Simulation summary

(001)-oriented monoclinic HfO$_{2}$ between (001)-oriented TaN electrodes, Ta atom (bonded to 5 N at 1.97 to 2.53 Å; 2.0 Å from the defect's centre; in the electrode's outer plane) at an O vacancy (2.0 Å into the monoclinic HfO2(001) from the electrode's outer plane) in a stack
functional: r²SCAN ΔSCF
remark: atoms' shifts narrowly missed their lab check; one small model of the interface; the stack has a lower, rebuilt form; atoms move off their sites
Ta 4f binding energy relative to gas-phase TaF$_{5}$ (solid referenced to the Fermi level, gas to the vacuum level): -11.60 eV
Ta 4f binding energy shift with respect to the average peak position within the electrode without the defect: 0.34 eV